Computed values

r2SCAN+rVV10 predicts that AlI$_{2}$Cl$_{5}$ (#31) has a D$_{calc}$ of 2.77 g/cm^3, an energy relative to competing phases of 121 meV/atom and a cohesive energy per atom of 2.58 eV/atom.
r2SCAN predicts that the (116) surface of Cu5Zn2Ge (I4/mmm) has a WF of 4.59 eV.
r2SCAN predicts that SrLa$_{2}$O$_{4}$ (#227) has a D$_{calc}$ of 5.19 g/cm^3, an energy relative to competing phases of 72 meV/atom and a cohesive energy per atom of 6.41 eV/atom.
r2SCAN, Reuss's bound at 300 K gives Ni$_{2}$GaO$_{4}$ (#227) a B$_{R}$ (300 K, r2SCAN) of 206.2 GPa.
HSE06 predicts that Ga4SiSb2Te (I-42m) has a calculated minimum direct energy gap of 1.22 eV.
OFR2 predicts that Ni2Ru (Immm) (remark: the magnetic order is undecided) has a maximum local magnetic moment of 0.37 μ_B, a saturation magnetization of 0.32 T, a spin polarization ratio at the Fermi energy (absolute value) of 23 % and an energy by which FM order is favored over the best competing order of 3 meV per magnetic atom.
r2SCAN+rVV10 predicts that the (112) face of SrGa$_{2}$Se$_{2}$S$_{2}$ (#70) has an E$_{surf}$ of 0.56 J/m².
r2SCAN+U predicts that manganese orthotitanate (#95) (remark: without scattering by spins) has a BTE-calculated LTC along the a axis at room temperature using r2SCAN+U of 6.95 W m-1 K-1, a lattice thermal conductivity along the b axis at room temperature (BTE, r2SCAN+U) of 6.95 W m-1 K-1, a κ$_{L}$ along c at room temperature (r2SCAN+U, phonon BTE) of 7.30 W m-1 K-1, a lattice thermal conductivity along the most conductive direction at room temperature (BTE, r2SCAN+U) of 7.30 W m-1 K-1 and an average lattice thermal conductivity of the isotopically pure crystal at room temperature (BTE, r2SCAN+U) of 7.08 W m-1 K-1.
isotropic Eliashberg theory in PBEsol predicts that TaGe (#198) has a superconducting transition temperature from isotropic Eliashberg theory of 0.0 K.
phonons at Γ and the response to a field (r2SCAN+rVV10) gives TlSbP2S6 (P21) a low-frequency dielectric constant used as input to AMSET of 17.1 and an effective POP energy of 18 meV.
HSE06 gives YCu$_{2}$Te$_{3}$ (#12) a calculated band gap E$_{g}$ of 0.00 eV.
r2SCAN predicts that the (001) face of Zr$_{2}$FeNi$_{6}$ (#12) has a WF of 4.75 eV.